First-principles data

According to r2SCAN+rVV10, the reaction Hf(C2H5)4* → Hf vacancy + Hf(C2H5)4(g) at a top Hf atom (originally bonded to 4 O and 3 Cl) on chlorinated monoclinic HfO2(-111), with 9.2 Cl per nm² (1.31 nm² cell) (remark: not checked against measurements; includes the strain of a crowded layer; may include a rearrangement of the surface) has a desorption energy of the volatile etch product of 1.42 eV.
At the HSE06-D3(BJ)//r2SCAN+rVV10 level, the reaction AlH3* → Al vacancy + AlH3(g) at a top Al atom (originally bonded to 3 O and 3 F) on fluorinated α-Al2O3(0001) with 15.3×10¹⁴ F/cm² (A = 1.37 nm² per surface cell) (remark: not checked against measurements) shows a desorption energy of the volatile etch product of 3.64 eV.
At the r2SCAN+rVV10 level, the reaction Al(Me2amd)* + 2 F* → Al vacancy + AlF2(Me2amd)(g) (Me2amd = N,N'-dimethylacetamidinate) at a top Al atom (originally bonded to 5 F) on amorphous AlF3 (1.39 nm² cell) (remark: not checked against measurements; one site of one small amorphous model) shows a desorption energy of the volatile etch product of 3.94 eV.
According to r2SCAN+rVV10, the reaction Zr(TMEDA)* + 4 F* → ZrF4(TMEDA)(g) (TMEDA = tetramethylethylenediamine) at the added Zr atom (originally bonded to 6 F) on β-ZrF4(100) with one added ZrF4 unit (1.54 nm² cell) (remark: not checked against measurements) has a desorption energy of the volatile etch product of 2.88 eV.
At the RPBE//r2SCAN+rVV10 level, the reaction ZrH3* + F* → Zr vacancy + ZrH3F(g) at a top Zr atom (originally bonded to already come out onto the surface, 6.4 Å from its site, and has 6 F) on fluorinated (-111) facet of m-ZrO2 carrying 18.0 F per square nanometre (1.33 nm² cell of a rebuilt version of the surface) (remark: not checked against measurements; includes a rearrangement of the surface; the surface has many rebuilt forms, and lower ones may exist; the surface is metastable, as it has a lower form) shows a desorption energy of the volatile etch product of 1.35 eV.
According to HSE06-D3(BJ)//r2SCAN+rVV10, the reaction Hf(CO)* + 4 F* → Hf vacancy + HfF4(CO)(g) at a top Hf atom (originally bonded to 6 F) on HfF4(100) (1.52 nm² cell) (remark: not checked against measurements) has a desorption energy of the volatile etch product of 3.38 eV.